Computed values

Cu(111) (bare) versus SiOCH, represented by methylated amorphous SiO$_2$ with 2.8 Si–CH$_3$ and 1.4 OH per nm², initial uptake of tricarbonyl(2,3-dimethylbutadiene)ruthenium after the inhibitor acetic acid (100 Pa; a full layer wherever it stays), partial pressure of the precursor: 10 Pa / transition-state theory on rev-vdW-DF2//r2SCAN+rVV10 (no better than guessing on published processes) (remark: this method missed its lab check on sticking probabilities; first steps on ideal surfaces, not a film's selectivity; one patch of a glass that a learned potential made; the slab may have a lower form; this approach missed its lab check on selectivity; uptake on Cu(111) is rough; uptake on SiOCH may be too high) / log10 uptake rate on Cu(111) minus log10 uptake rate on SiOCH at 150 °C -7.6 / log10 uptake rate on Cu(111) minus log10 uptake rate on SiOCH at 250 °C -6.5